Task: estimate the r2SCAN + spin-orbit coupling result for rhombohedral Ag3BiS3 (space group R3c, No. 161) (remark: The undoped crystal's own electrons and holes change the coefficient by 10 μV/K or more up to 10¹⁸ per cm³ at 900 K, and the second set's often at heavier doping and lower temperature too. Those values hang on the gap, and on giving electrons and holes the same relaxation time. r2SCAN usually makes a gap too narrow. HSE06 gives these bands a gap of 1.28 eV).
Answer: undoped conductivity over relaxation time (a, 600 K) 0.0029 ×10¹⁸ per Ω m s, undoped conductivity over relaxation time (a, 900 K) 0.062 ×10¹⁸ per Ω m s, undoped conductivity over relaxation time (c, 600 K) 0.0022 ×10¹⁸ per Ω m s and undoped conductivity over relaxation time (c, 900 K) 0.051 ×10¹⁸ per Ω m s